- Pt₅SSe₈Te [P3m1, no. 156], point defect v_Pt (q = 0) (site 1 of 5), calculated in a cell of 45 atoms: rVV10 density of states within about 0.4 eV of the Fermi energy 0.360 states/eV per atom
- Si₂CGe [Pmm2, no. 25], point defect B_Si (site 6 of 6), 1 in every 24 substituted: GGA-PBEsol density of states within about 0.4 eV of the Fermi energy 0.174 states/eV per atom
- In₃Ni₂Sb [Fmm2, no. 42]: GGA-PBEsol density of states within about 0.4 eV of the Fermi energy 0.477 states/eV per atom
- Al₃Ga₂PdMg₃ [P31m, no. 157], point defect v_Al (q = 0), calculated in a cell of 27 atoms: WC density of states within about 0.4 eV of the Fermi energy 0.374 states/eV per atom
- Al [I4/mmm, no. 139], point defect Mg_Al, 1 in every 36 substituted: r²SCAN density of states within about 0.4 eV of the Fermi energy 0.350 states/eV per atom
- InPdSr [P6̄m2, no. 187], point defect v_Sr (q = 0), calculated in a cell of 36 atoms: HSE density of states within about 0.4 eV of the Fermi energy 0.507 states/eV per atom
- Al₂ZnAg₉ [P4/mmm, no. 123], point defect Pt_Ag (site 3 of 4), 1 in every 18 substituted: MGGAC density of states within about 0.4 eV of the Fermi energy 0.296 states/eV per atom
- SnCu₈ [I4/mmm, no. 139], point defect v_Cu (q = 0) (next to 10 Cu and 2 Sn), calculated in a cell of 27 atoms: GGA-PBEsol density of states within about 0.4 eV of the Fermi energy 0.313 states/eV per atom
- CaLa3Ti4O12 [Pm], S substituting for O (site 7 of 8), 1 in 24: GGA-PBEsol density of states within about 0.4 eV of the Fermi energy 0.385 states/eV per atom
- Ag6Ni2RhAu3 [Cmmm]: LDA density of states within about 0.4 eV of the Fermi energy 0.980 states/eV per atom
- Al₂PtIrMg₄ [P6̄m2, no. 187]: BLYP density of states within about 0.4 eV of the Fermi energy 0.438 states/eV per atom
- Nb3Rh [Pm-3n], Co substituting for Nb, 1 in 24: GGA-PBEsol density of states within about 0.4 eV of the Fermi energy 0.948 states/eV per atom